Q: What does HSE06 give for Ti3Zr3Au2 (R32) (on the lattice of Ti3Nb3Au2)?
A: The computed bandgap energy is 0.00 eV.

Task: estimate the PBEsol+SOC result for Ba$_2$PtCuN (P4/mmm, No. 123).
Answer: N(E) within ~0.2 eV of E$_F$ 0.413 states/eV per atom